When TaScBa$_2$O$_6$ (space group No. 25) (-1.5% uniaxial strain along [100]) is calculated with PBE (remark: doubtful), the CBM effective mass is 0.67 m0.
When ScInGa2O6 (space group R3) (-3.6% uniaxial strain along [1-100]) is calculated with MACE-MPA-0 (machine-learned potential), the atomic volume is 11.1 Å³/atom.
When CsTiOSe (space group Pmm2) is calculated with LDA, the magnetic moment per atom is 0.17 μ_B/atom.
We ran PBE on HfSnO$_4$ (space group No. 65) and found that its calculated band gap is 2.15 eV.
When rhodium metal is calculated with r2SCAN, the unit cell dimension a is 3.805 Å, the mass per unit volume is 12.41 g/cm³ and the nearest-neighbor distance averaged over all atoms is 2.690 Å. As measured, it has a = 3.804 Å (fcc) and a density of 12.41 g/cm³ (at STP).
We ran GFN1-xTB (tight binding) on ReMo$_2$WS$_8$ (space group No. 8) (-3% uniaxial strain along [010]) (remark: doubtful: it relaxed to a cell whose proportions differ from the given one's by over 8%) and found that its density of states within about 0.4 eV of the Fermi energy is 0.229 states/eV per atom, its strain energy E$_s$ is 6.144 meV per atom and its uniaxial stress (tension positive) is -3.600 GPa.
When CdSbAlS$_4$ (space group No. 82) (at 6 GPa) is calculated with PBEsol, the volume strain ε$_V$ is -14.43 %.
We ran TASK on half-Heusler ZrCoSb (space group F-43m) and found that its CBM effective mass is 1.82 m0.